Simulation summary

crystal, symmetry, method, mean density of states in a window of roughly ±0.2 eV centred on E_F [states/eV per atom], mean magnitude of the group velocity on the Fermi surface [10⁵ m/s], VRH shear modulus G [GPa], isotropic Young's modulus in the Voigt–Reuss–Hill (VRH) scheme [GPa], C11 [GPa], C12 [GPa]
MoTiN2, P4/mmm, rev-vdW-DF2, 0.595, 5.421, 122.7, 325.3, 454.6, 332.7